Calculated properties

According to DFT (PBEsol), Zn_2 on clean GaN(10-10) (most stable configuration found, no reaction with the surface) (remark: the same calculation in r2SCAN+rVV10 missed its lab check) has a cluster binding energy per atom vs. separated adatoms on the surface (positive = bound) of 0.01 eV, a reaction energy for cluster(N) → cluster(N−1) + isolated adatom, all adsorbed of 0.01 eV, an energy per metal atom referenced to the bulk phase of the metal of 0.55 eV and a mean adsorption energy per atom relative to free atoms (positive = exothermic) of 1.03 eV.
According to rev-vdW-DF2, an adsorbed molybdenum cluster of 6 atoms on clean α-MoO3(010) (most stable configuration found, no reaction with the surface) (remark: the same calculation in r2SCAN+rVV10 missed its lab check; an atom lies within the surface; a larger cell may hold a lower, longer shape) has a cluster binding energy per atom vs. separated adatoms on the surface (positive = bound) of 0.23 eV, a reaction energy for cluster(N) → cluster(N−1) + isolated adatom, all adsorbed of -0.37 eV, an energy per metal atom referenced to the bulk phase of the metal of 1.10 eV, a mean adsorption energy per atom relative to free atoms (positive = exothermic) of 5.66 eV and an energy to split into supported clusters of 3 and 3 atoms of -0.93 eV.
According to rev-vdW-DF2, a supported Ir_3 cluster on bare m-WO3(001) (most stable configuration found, no reaction with the surface) (remark: the same calculation in r2SCAN+rVV10 missed its lab check; an atom lies within the surface) has a cluster binding energy per atom vs. separated adatoms on the surface (positive = bound) of 0.71 eV and a reaction energy for cluster(N) → cluster(N−1) + isolated adatom, all adsorbed of 1.44 eV.
According to DFT (PBEsol), Mo_2 on clean Si(100)-p(2×2) with buckled dimers (most stable configuration found, no reaction with the surface) (remark: the same calculation in r2SCAN+rVV10 missed its lab check; may include a change of the surface itself; the intact adatom is only metastable; rests on an intact structure that is metastable against reacting with the surface) has a cluster binding energy per atom vs. separated adatoms on the surface (positive = bound) of -0.10 eV and a reaction energy for cluster(N) → cluster(N−1) + isolated adatom, all adsorbed of -0.20 eV.
At the rev-vdW-DF2 level, a 6-atom magnesium cluster on the bare (0001) face of β-Si3N4 (most stable configuration found, no reaction with the surface) (remark: the same calculation in r2SCAN+rVV10 missed its lab check; the intact adatom is only metastable; the surface is metastable, as it has a lower form; the flat form isn't level) shows a cluster binding energy per atom vs. separated adatoms on the surface (positive = bound) of -0.16 eV.
At the r²SCAN+rVV10 level, In_5 on clean Ge(100)-p(2×2) with buckled dimers (most stable configuration found, no reaction with the surface) (remark: this method missed its lab check; the flat form isn't level) shows a cluster binding energy per atom vs. separated adatoms on the surface (positive = bound) of 0.36 eV, a mean adsorption energy per atom relative to free atoms (positive = exothermic) of 2.89 eV and an energy to split into supported clusters of 3 and 2 atoms of 0.06 eV.
According to HSE06+D3(BJ)//r²SCAN+rVV10, a 6-atom Zn cluster on α-cristobalite SiO2(101) with 4.9 F per nm² (lowest form found, unreacted with the surface) (remark: the same calculation in r2SCAN+rVV10 missed its lab check; a larger cell may hold a lower, longer shape) has a cluster binding energy per atom vs. separated adatoms on the surface (positive = bound) of 0.10 eV, a mean adsorption energy per atom relative to free atoms (positive = exothermic) of 0.34 eV and an energy to split into supported clusters of 4 and 2 atoms of 0.20 eV.
At the rev-vdW-DF2 level, a 5-atom Fe cluster on bare GaAs(110) (lowest form found, unreacted with the surface) (remark: the same calculation in r2SCAN+rVV10 missed its lab check; a larger cell may hold a lower, longer shape; rests on an intact structure that is metastable against reacting with the surface; the heaped form may be barely stable, or a saddle) shows a cluster binding energy per atom vs. separated adatoms on the surface (positive = bound) of 0.59 eV, an energy per metal atom referenced to the bulk phase of the metal of 1.55 eV, a mean adsorption energy per atom relative to free atoms (positive = exothermic) of 3.48 eV and an energy to split into supported clusters of 3 and 2 atoms of 0.78 eV.
According to r²SCAN+rVV10, 6-atom indium cluster on the (111) surface of silver (most stable configuration found, no reaction with the surface) (remark: this method missed its lab check; a larger cell may hold a lower, longer shape) has a cluster binding energy per atom vs. separated adatoms on the surface (positive = bound) of 0.37 eV, a reaction energy for cluster(N) → cluster(N−1) + isolated adatom, all adsorbed of 0.58 eV, a mean adsorption energy per atom relative to free atoms (positive = exothermic) of 2.78 eV, an energy to split into supported clusters of 4 and 2 atoms of 0.91 eV and an energy to split into supported clusters of 3 and 3 atoms of 0.96 eV.
At the rev-vdW-DF2 level, a cluster of 4 ruthenium atoms on hydroxylated monoclinic HfO2(-111) with 2.3 terminal OH per nm² and 2.3 bridging OH per nm² (most stable configuration found, no reaction with the surface) (remark: the same calculation in r2SCAN+rVV10 missed its lab check; the intact adatom is only metastable; rests on an intact structure that is metastable against reacting with the surface) shows a cluster binding energy per atom vs. separated adatoms on the surface (positive = bound) of 1.38 eV and a reaction energy for cluster(N) → cluster(N−1) + isolated adatom, all adsorbed of 2.76 eV.
At the r²SCAN+rVV10 level, a 6-atom Sn cluster on a single sheet of h-BN (most stable configuration found, no reaction with the surface) (remark: this method missed its lab check) shows a cluster binding energy per atom vs. separated adatoms on the surface (positive = bound) of 2.22 eV, a reaction energy for cluster(N) → cluster(N−1) + isolated adatom, all adsorbed of 3.13 eV, a mean adsorption energy per atom relative to free atoms (positive = exothermic) of 2.77 eV, an energy to split into supported clusters of 4 and 2 atoms of 3.82 eV and an energy to split into supported clusters of 3 and 3 atoms of 4.39 eV.